| Compound | Space group | Case | Method | Remark | Result |
|---|---|---|---|---|---|
| NaFeH<sub>3</sub> | No. 194 | - | PBEsol+DMFT | - | maximum PM-phase persistent d-shell moment 1.447 Bohr magnetons; maximum instantaneous local moment of a d shell 2.010 Bohr magnetons |
| LiRuO3 | R-3c | (11-20) surface, 7.6 Å film | PBEsol+DMFT | - | maximum PM-phase persistent d-shell moment 0.392 Bohr magnetons; maximum instantaneous local moment of a d shell 1.672 Bohr magnetons; effective mass enhancement 1.389 |
| WCo<sub>4</sub>Al | No. 164 | - | PBEsol+DMFT | - | maximum PM-phase persistent d-shell moment 0.389 Bohr magnetons; maximum instantaneous local moment of a d shell 1.480 Bohr magnetons |
| Ti2Pd2GaBi | I-42d | (110) surface, 4.3 Å film | PBEsol+DMFT | - | maximum PM-phase persistent d-shell moment 0.434 Bohr magnetons; maximum instantaneous local moment of a d shell 1.702 Bohr magnetons |
| Ca<sub>2</sub>Nb<sub>3</sub>O<sub>8</sub> | No. 12 | - | PBEsol+DMFT | - | maximum PM-phase persistent d-shell moment 0.361 Bohr magnetons; maximum instantaneous local moment of a d shell 1.443 Bohr magnetons |
| MoZnInF<sub>6</sub> | No. 149 | neutral H in an interstitial position, supercell of 27 atoms | PBEsol+DMFT | - | maximum PM-phase persistent d-shell moment 2.874 Bohr magnetons; maximum instantaneous local moment of a d shell 2.972 Bohr magnetons |
| BaCoSe<sub>2</sub>O<sub>8</sub> | No. 148 | - | PBEsol+DMFT | - | maximum PM-phase persistent d-shell moment 2.863 Bohr magnetons; maximum instantaneous local moment of a d shell 2.891 Bohr magnetons |
| Mn2GeO4 | Pbam | (010) surface, 4.6 Å film | PBEsol+DMFT | not the ground state | maximum PM-phase persistent d-shell moment 4.785 Bohr magnetons; maximum instantaneous local moment of a d shell 4.808 Bohr magnetons |
| La<sub>2</sub>Rh<sub>4</sub>NiAs<sub>3</sub> | No. 21 | - | PBEsol+DMFT | - | maximum PM-phase persistent d-shell moment 0.323 Bohr magnetons; maximum instantaneous local moment of a d shell 1.217 Bohr magnetons |
| HfVF<sub>6</sub> | No. 225 | Ti dopant on a vanadium site, 1 of 4 replaced | PBEsol+DMFT | - | maximum PM-phase persistent d-shell moment 2.958 Bohr magnetons; maximum instantaneous local moment of a d shell 2.985 Bohr magnetons |
| Tl<sub>2</sub>MnCl<sub>2</sub>Br<sub>4</sub> | No. 139 | (1 0 1)-oriented surface, film thickness 11.4 Å | PBEsol+DMFT | - | maximum PM-phase persistent d-shell moment 3.336 Bohr magnetons; maximum instantaneous local moment of a d shell 3.542 Bohr magnetons |
| PdAuO<sub>2</sub> | No. 194 | - | PBEsol+DMFT | - | maximum PM-phase persistent d-shell moment 0.660 Bohr magnetons; maximum instantaneous local moment of a d shell 1.298 Bohr magnetons |
| PdNi<sub>4</sub>AlP | No. 123 | Pt dopant on a Pd site, 1 of 4 replaced | PBEsol+DMFT | - | maximum PM-phase persistent d-shell moment 0.028 Bohr magnetons; maximum instantaneous local moment of a d shell 0.985 Bohr magnetons |
| Zr<sub>3</sub>Fe<sub>2</sub>Rh | No. 123 | neutral Zr monovacancy (next to 8 Fe and 6 Zr), supercell of 24 atoms | PBEsol+DMFT | - | maximum PM-phase persistent d-shell moment 0.526 Bohr magnetons; maximum instantaneous local moment of a d shell 1.839 Bohr magnetons |
| Sr2Ni2As2N | C2/m | - | PBEsol+DMFT | - | maximum PM-phase persistent d-shell moment 0.090 Bohr magnetons; maximum instantaneous local moment of a d shell 1.083 Bohr magnetons |
| GdRuSi | No. 129 | - | PBEsol+DMFT | - | maximum PM-phase persistent d-shell moment 0.059 Bohr magnetons; maximum instantaneous local moment of a d shell 1.434 Bohr magnetons; effective mass enhancement 1.045 |